Simulation summary

Task: estimate the HSE06 result for a neutral native O interstitial in Al5N3O3 (Pmm2) (44 atoms/cell).
Answer: maximum host-atom displacement Δr_max 0.639 Å

Task: estimate the r2SCAN result for a neutral H interstitial defect in Be12W (I4/mmm) (52 atoms/cell).
Answer: maximum host-atom displacement Δr_max 0.081 Å

Task: estimate the r2SCAN result for a neutral native Hf interstitial in Hf5Co2Au (I4/mcm) (32 atoms/cell).
Answer: maximum host-atom displacement Δr_max 1.707 Å

Q: What does r2SCAN give for a neutral H interstitial defect in Ba3RuCu2O9 (P-3m1) (30 atoms/cell) (remark: doubtful)?
A: The maximum host-atom displacement Δr_max is 0.271 Å.

Task: estimate the r2SCAN result for a neutral vacant Pd site (site 1 of 3) in SrPd4Si (Pmma) (24 atoms/cell).
Answer: maximum host-atom displacement Δr_max 0.198 Å

Task: estimate the r2SCAN result for a neutral Ca interstitial in Ca5P3H (P63/mcm) (36-atom cell) (remark: doubtful: the result may have an error that comes from the set-up or the analysis).
Answer: maximum host-atom displacement Δr_max 3.182 Å

Task: estimate the r2SCAN result for a neutral Si vacancy (site 5 of 6) in GeSi6C6Sn (Cm) (28-atom cell).
Answer: maximum host-atom displacement Δr_max 1.808 Å

Q: What does r2SCAN give for a neutral O interstitial defect in MgPt2Ni (P4/mmm) (32 atoms/cell)?
A: The maximum host-atom displacement Δr_max is 0.157 Å.

Q: What does r2SCAN give for a neutral Xe interstitial defect in SrLaCu2As2 (P-3m1) (24 atoms/cell)?
A: The maximum host-atom displacement Δr_max is 0.895 Å.

Q: What does r2SCAN give for a neutral native Bi interstitial in TaBi6O12 (R-3) (38 atoms/cell)?
A: The maximum host-atom displacement Δr_max is 0.702 Å.

Task: estimate the r2SCAN result for a neutral native Al interstitial in CaAl2Si2 (P63/mmc) (30 atoms/cell).
Answer: maximum host-atom displacement Δr_max 0.146 Å

Task: estimate the r2SCAN result for a neutral S interstitial in Sc5PS4 (Immm) (30-atom cell).
Answer: maximum host-atom displacement Δr_max 0.515 Å

Q: What does HSE06 give for a neutral native Rb interstitial in RbSnCl2I (P-1) (30 atoms/cell)?
A: The maximum host-atom displacement Δr_max is 0.885 Å.

Task: estimate the r2SCAN result for a neutral H interstitial defect in Hf2ZrCo4Si4 (Immm) (33 atoms/cell).
Answer: maximum host-atom displacement Δr_max 0.044 Å

Task: estimate the r2SCAN result for a neutral C interstitial in TaW2MoSi8 (C2/m) (36-atom cell).
Answer: maximum host-atom displacement Δr_max 0.243 Å

Task: estimate the r2SCAN result for a neutral C interstitial in Ti5Te8 (C2/m) (26-atom cell).
Answer: maximum host-atom displacement Δr_max 0.395 Å